Simulation summary

Formula  Space group  Case  Functional  Remark  Surface energy [J/m²]
(131)-oriented orthorhombic BaCu2GeTe4 surface  Ama2  -  r²SCAN+rVV10  -  0.4
(001)-oriented tetragonal Ta4N5 surface  I4/m  -  r²SCAN+rVV10  -  1.8
Ge2VO6  C2/c  (11-1) surface  r²SCAN  -  0.8
(101)-oriented orthorhombic CsBaI3 surface  Pnma  -  r²SCAN+rVV10  perhaps lowered by a distortion  0.3